crystal & symmetry & case & functional & remark & result \\
\hline
complex of one oxygen vacancy and one added hydrogen atom near the boundary between an amorphous Al2O3 film and bixbyite-phase In2O3(001) & - & at a depth of 7.3 Å from interface 1 in bixbyite In2O3 & r2SCAN meta-GGA & one site in one model; the passivant doesn't stay bonded at the defect; its depth differs with its charge; not checked against measurements & binding energy (positive if bound) relative to a free H atom (Fermi level at the VBM of bixbyite In2O3) 4.22 eV; binding energy (positive if bound) relative to a free H atom (Fermi level at mid-gap of bixbyite In2O3) 3.39 eV \\
clean Ru(0001) & - & reaction [CH3O3S]* + HfCp(NMe2)3 → NMe2* + [CH3O3S]Hf(C5H5)(NMe2)2* (HfCp(NMe2)3 = (cyclopentadienyl)tris(dimethylamido)hafnium) at a full inhibitor layer of methanesulfonic acid (bound by MeSO3H → CH3SO3* + ½ H2; 5.7 per nm²), at a gas pressure of 10 Pa, in a 1.57 nm² simulation cell & transition-state theory on rev-vdW-DF2//r2SCAN+rVV10 & not checked against measurements; from a constrained structure, not a true saddle; its electronic state is in doubt; with estimated vibrations & log10 of the rate constant of the reaction from the adsorbed state in s⁻¹ (250 °C) -54.6 \\
RuGa & Pm-3m, cubic & glide on (112) with slip vector 1/2[11-1] & r2SCAN meta-GGA & - & slip vector length 2.597 Å \\
a-HfO2 (initially 6.7 OH/nm²) with 6.7 OH/nm² replaced by Cl & - & simulation cell with a 1.20 nm² cross-section parallel to the surface & r2SCAN+rVV10 & a rebuilt layer, which a real surface needn't reach; from a provisional projection; one patch of a glass that a learned potential made & mean ICOHP of the intact back bonds to O before the modification (surface Hf bonded to 2 Cl of the added atoms) -4.57 eV; mean ICOHP of the intact back bonds to O after the modification (surface Hf bonded to 2 Cl of the added atoms) -5.00 eV \\
cation-deficient wurtzite Al0.75Sc0.25N with 2.08% of cation sites vacant to compensate Zr on 6.25% of cation sites & - & (0001) film, equibiaxial strain +2%, one SQS realization (Al32Sc12Zr3N48), single polarization domain & r2SCAN+rVV10 & - & clamped-ion elastic constant C33 350 GPa \\
hcp Ca & - & structure optimized with r2SCAN & PBEsol + Boltzmann transport with a constant relaxation time & the same calculation in r2SCAN missed its lab check on Hall coefficients for a constant mean free path; the mean Hall coefficient's sign depends on the scattering that is assumed & ordinary weak-field Hall coefficient at 295 K (negative if electron-like) (field along a) 0.541 ×10⁻¹⁰ m³/C; ordinary weak-field Hall coefficient at 295 K (negative if electron-like) (field along c) 6.83 ×10⁻¹⁰ m³/C; ordinary weak-field Hall coefficient at 295 K (negative if electron-like) (averaged over directions) 2.64 ×10⁻¹⁰ m³/C \\
vacancy-compensated Gd-doped Pca2₁ ZrO2, Gd on 6.25% of cation sites and vacancies on 1.56% of O sites & - & (111) film with ε_xx = ε_yy = 0% in the film plane, one Zr30Gd2O63 SQS supercell, homogeneous reversal via space group Pbcm, O atoms traversing the cation planes & r2SCAN+rVV10 & 4f levels left out & volume per cation site (at the transition state) 33.79 Å³; calculated band gap (at the transition state) 3.54 eV \\
GaAl7N8 & Cm, monoclinic & Cr incorporated on the Al sublattice (Cr_Al), alloy with ordered site occupancy, 4b crystallographic site with 4 adjacent nitrogen atoms, 1.89 Å away on average & DD-RSH-CAM & - & distance from the Cr atom to its nearest neighbour, N (charge -2) 2.15 Å; displacement of the Cr atom from the lattice site (charge -2) 0.10 Å \\
gas-phase reaction Hf(NMe2)3(NEt2) → Hf(NMe2)2(NEt2) + NMe2 & - & - & PBE0-D3(BJ) & not checked against measurements & bond dissociation enthalpy at 298 K 377.7 kJ/mol; reaction entropy at 298 K and 1 bar 197 J/(mol K) \\
free-standing monolayer 1H-MoS2 with a 21.8°, S-S-bonded 5-7 tilt boundary and one adsorbed Sn atom & - & - & rev-vdW-DF2 on r2SCAN+rVV10 geometries & the same calculation in r2SCAN+rVV10 missed its lab check & binding energy (at its deepest site, against the free atom, positive if bound) 2.53 eV; energy relative to an adatom on the pristine sheet (at its deepest site) -1.32 eV \\
Al(CH3)3Cl* → Al(CH3)2Cl* + CH3* step on the Al-terminated (110) facet of γ-TiAl & - & - & optB88-vdW//rev-vdW-DF2 & this method puts whole depositions too far uphill & reaction energy (each species adsorbed separately) -0.41 eV \\
H + NbI5 → HI + NbI4 (abstraction, gas phase) & - & - & PBE0-D3(BJ) on a saddle from the learned potential OrbMol-v2 & not checked against measurements; DFT didn't confirm this saddle & transition-state electronic energy relative to the separated reactants (doublet path) 3.8 kJ/mol \\
amorphous SiO2 with 4.1 Si-CH3 per nm² & - & surface Si atom (bonded to 4 O; 2.2 Å below the adsorbate-free surface's top heavy atom) beside reacted ClF3 (split into ClF (with no bond to the surface), CH3F (with CH3 from the slab, with no bond to the surface) and F (on Si)), coverage 0.69 per nm² & PBEsol ΔSCF on r2SCAN+rVV10 geometries & its lab check passed, but had no case like this; one small patch, and a learned potential made the glass; other products may be lower & core-level Si 2p3/2 binding energy (from the vacuum level of the adsorbate-free surface, calibrated to one measured line) 107.85 eV; core-level Si 2p3/2 binding-energy shift (relative to the substrate's own line) 0.02 eV \\
Y dopant on the Hf site at the 180° (010) domain wall in orthorhombic Pca2_1 HfO2 & - & with the tetragonal pattern kept and the polar layers in register, at -1% biaxial strain across the polar axis, charge -1, defect at (0, 0, 0) of the non-polar parent's cell, one defect per 53 Å² of wall & r2SCAN+rVV10 & not checked against measurements; uncorrected for its images' field, which can attract the wall & size of its energy difference between the two domains 0.000 eV \\
AlCl3/Rh(111) & - & - & RPBE//rev-vdW-DF2 & the same calculation in rev-vdW-DF2 missed its lab check on binding energies; some starts fell apart, so it may be short-lived & harmonic free energy of adsorption at 10 Pa (200 °C) 0.30 eV; harmonic free energy of adsorption at 10 Pa (300 °C) 0.55 eV; harmonic free energy of adsorption at 10 Pa (400 °C) 0.79 eV \\
gaseous Ni(CO)2(OH2) & - & name: aquadicarbonylnickel & ωB97M-V//ωB97X-D3(BJ) & - & C 2p share of the extra electron's orbital in the fragmented anion 61 %; O 2p share of the extra electron's orbital in the fragmented anion 24 %; share of the extra electron's orbital in the fragmented anion that lies outside the free atoms' occupied shells 11 %; root-mean-square radius of the extra electron's orbital in the fragmented anion 2.4 Å \\